With r²SCAN+SOC, we obtain for n-type carriers in monoclinic Mg$_2$TeSe in Cm a highest power factor over relaxation time (300 K) of 5.2 ×10¹⁰ W/(m K² s), a highest power factor over relaxation time (600 K) of 17 ×10¹⁰ W/(m K² s) and a highest power factor over relaxation time (900 K) of 32 ×10¹⁰ W/(m K² s).
With r2SCAN, we obtain for tetragonal AlCu$_2$BS$_4$ in I$\bar{4}$ a band gap's slope at 300 K (by thermal expansion) of 0.12 meV/K, a band gap's zero point shift (by thermal expansion) of 24 meV and a band gap's shift at 300 K (by thermal expansion) of 47 meV.
With r²SCAN+rVV10 and r²SCAN, we obtain for SrCaSeS in R3m (remark: signs depend on the cell's orientation) a piezoelectric strain coefficient (d15) of 0.6 pC/N, a piezoelectric strain coefficient (d22) of -0.5 pC/N, a piezoelectric strain coefficient (d31) of 0.3 pC/N and a piezoelectric strain coefficient (d33) of -0.2 pC/N.
With r2SCAN, we obtain for tetragonal tin(IV) fluoride in I4$_1$/a (absolute temperature 600 K) a lattice thermal conductivity of 2.2 W/(m K), an isotopically pure lattice thermal conductivity of 2.2 W/(m K), a lattice thermal conductivity in 100 nm grains of 2.0 W/(m K), a lattice thermal diffusivity of 0.67 mm²/s, an isochoric heat capacity of 3.33 MJ/(m³ K) and a heat capacity weighted anharmonic linewidth percent of frequency of 7.1.